First-principles data

compound; functional; result
MoBr₄ + H₂O → MoH(OH)Br₄ (gas phase, oxidative addition); ωB97X-D3(BJ); "q(Mo) (Hirshfeld, reactant 1) 0.49 e; d(O–H) of the reacting bond in the second reactant 0.96 Å; Mayer bond index for the O-H bond that reacts in the second reactant 1.00; Hirshfeld charge on O in the second reactant -0.33 e"
gas-phase addition Mo((CH3)3CN)2(N(CH3)2)2 + SiH4 → MoH(SiH3NC(CH3)3)((CH3)3CN)(N(CH3)2)2; ωB97X-D3(BJ); "q(Mo) (Hirshfeld, reactant 1) 0.76 e; d(Si–H) of the reacting bond in the second reactant 1.48 Å; Mayer bond index for the Si-H bond that reacts in the second reactant 0.96; Hirshfeld charge on Si in the second reactant 0.29 e"